Computed values

Formula	Case	Theory	Shortest distance from the molecule's O to the surface's Co [Å]	Height of the precursor's Ru above the undisturbed layer's top heavy atom [Å]	Net Bader charge of the adsorbed molecule [e]
native cobalt oxide, modelled as wurtzite CoO(0001) with 5.7 bridging OH/nm²	tricarbonyl(trimethylenemethane)ruthenium adsorbed on a full inhibitor layer of acetylacetone (enol) (bound by Hacac + OH* → C5H7O2* + H2O; 2.8 per nm²), less one molecule per cell,, 1.40 nm² cell	r2SCAN+rVV10	2.85	1.1	-0.05